compound; case; functional; remark; core-level Ir 4f7/2 binding energy (from the Fermi level, calibrated to one measured line) [eV]; core-level Ir 4f7/2 binding-energy shift (relative to the substrate's own line) [eV]; initial-state part of the Ir 4f7/2 shift (relative to the substrate's own line) [eV]; final-state (screening) part of the Ir 4f7/2 shift (relative to the substrate's own line) [eV]
Ir(111), with a quarter layer of O in fcc hollows (2×2); "surface Ir atom (bonded to H, O and 9 Ir, and to B of the adsorbate; 1.0 Å below the adsorbate-free surface's top heavy atom; one of 2 alike) beside intact adsorbed BH3, coverage 0.98 per nm²"; r2SCAN ΔSCF on r2SCAN+rVV10 geometries; "its lab check passed, but had no case like this; at best metastable, as a reacted form is lower"; 61.18; 0.37; 0.18; 0.19